When Hg4AgPd4 [I4/mmm] is calculated with PBEsol (remark: doubtful: the cell and its end members may not have kept one structure), the alloy formation enthalpy from the I4/mmm parent compounds Hg4Ag5 and Hg4Pd5 is -17.12 meV atom⁻¹.
When Hg4Ag2Pd3 [Fmm2] is calculated with OFR2 (remark: doubtful: it includes the strain energy of another functional's geometry), the alloy formation enthalpy from the I4/mmm parent compounds Hg4Ag5 and Hg4Pd5 is -20.47 meV atom⁻¹.